Simulation summary

With r2SCAN meta-GGA, we obtain for BiK2O3 in C2/m a d_NN(Bi–O) of 2.28 Å and a d_NN(K–O) of 2.60 Å.
With r2SCAN meta-GGA, we obtain for La2Ag3Zn4Ga in P-4m2 an average QTAIM atomic volume of La of 23.7 Å^3, an average QTAIM atomic volume of Ag of 23.1 Å^3, an average QTAIM atomic volume of Zn of 17.5 Å^3 and an average QTAIM atomic volume of Ga of 20.3 Å^3.